[r²SCAN] Rh₂Ca₃Sr₂ (C2/m): atomic volume = 30.4 Å^3/atom
[r²SCAN] GaSr₂Ba (P4/mmm): net magnetic moment μ = 0.00 Bohr magnetons per atom
[r²SCAN] HfFe3Zn9 (C2/m): N(EF) = 0.38 per eV per atom
[r²SCAN+rVV10] Ag2CuVTe4 (P-42m): band gap pressure coefficient = -12.0 meV/GPa, calculated bandgap volume deformation potential αV = 0.31 eV, bulk modulus −V(∂P/∂V) = 26.0 GPa
[r²SCAN] Y3Mg3AuZn2 (P-62m): N(EF) = 0.81 per eV per atom
[r²SCAN] Zn₅PtLa₆ (Cmmm): formation energy from the elements = -0.47 eV atom⁻¹
[HSE] Co₂BaSbF₈ (P1̄): maximum magnitude of the atomic-sphere moment μ(Co) = 2.35 μB
[r²SCAN] Ir₄Er₃Ge₁₃ (Pm3̄n): N(EF) = 0.33 per eV per atom